Simulation summary

When Ta₂VB₄ (Immm) is calculated with SOGGA, the density of states within about 0.2 eV of the Fermi level is 0.353 states/eV per atom.
When AuPO₄ (gold(III) phosphate) (I4̄) is calculated with HSE06+BSE, the binding energy of the lowest direct exciton is 1.707 eV and the energy of the lowest bright exciton is 2.012 eV.